Calculated properties

Task: estimate the LDA result for Hf₅Ti₃Zn₂ (Amm2).
Answer: electronic density of states near the Fermi level (within about 0.4 eV) 1.194 states/eV per atom

Task: estimate the r2SCAN+D3(BJ)-ATM result for a Pt dopant on a Pd site in C11b Ti₂Pd (11.1% Pt doping).
Answer: electronic density of states near the Fermi level (within about 0.4 eV) 0.673 states/eV per atom